DFT results

Crystal	Symmetry	Case	Theory	Remark	Result
freestanding (110)-oriented nonpolar Pbcn HfO2 thin film with a thickness of 3 cation layers	-	indexed on a 4.9 × 5.7 × 5.2 Å cell, bare	PBEsol on r²SCAN+rVV10 geometries	not checked against measurements	surface energy (mean of both faces) 1.45 J/m2; energy relative to the bulk monoclinic (P21/c) phase 725.4 meV per cation; energy of the crystal that it was cut from relative to the bulk monoclinic (P21/c) phase 133.1 meV per cation; magnitude of the difference between its faces' vacuum levels 0.00 eV
free-standing (110) slab of polar orthorhombic (Pca21) ZrO2 with 8 cation layers	-	polar axis c, at -1.5% biaxial strain, bare	HSE06 on r²SCAN+rVV10 geometries	not checked against measurements	surface energy (mean of both faces, relative to the equally strained crystal) 1.60 J/m2; energy relative to the bulk monoclinic (P21/c) phase without strain 531.4 meV per cation; energy of the equally strained crystal that it was cut from relative to the bulk monoclinic (P21/c) phase without strain 81.5 meV per cation; magnitude of the difference between its faces' vacuum levels 0.01 eV
isolated TiO2(112) slab of 6 cation layers cleaved from bulk anatase (I41/amd)	-	at -2% biaxial strain, bare	LDA on r²SCAN+rVV10 geometries	not checked against measurements	surface energy (mean of both faces, relative to the equally strained crystal) 1.16 J/m2; magnitude of the difference between its faces' vacuum levels 0.00 eV
a free-standing (101) film of 8 cation layers cut from polar orthorhombic (Pca21) Hf0.5Zr0.5O2	-	polar axis c, Hf and Zr in alternate planes, with 1 H2O taken up on each face and 1 × (H⁺ taken off on the positive face and H⁺ added on the negative face) per 37 Å² cell	r²SCAN+rVV10	not checked against measurements	surface energy (mean of both faces, relative to the crystal and free H2O at 0 K) 1.05 J/m2; energy relative to the bulk monoclinic (P21/c) phase and free H2O at 0 K 341.4 meV per cation; energy of the crystal that it was cut from relative to the bulk monoclinic (P21/c) phase 38.7 meV per cation; energy change from the bare film (per cell, taking up H2O, negative if favorable) -5.296 eV
ZrAl3	I4/mmm	(112) surface, outer planes as cut: AlZr/Al2/AlZr/Al2 at depths of 0.0/0.7/1.3/2.0 Å, axes: 4.0 × 4.0 × 17.3 Å	optB88-vdW//rev-vdW-DF2	not checked against measurements	surface energy (at mid-range chemical potentials) 1.74 J/m2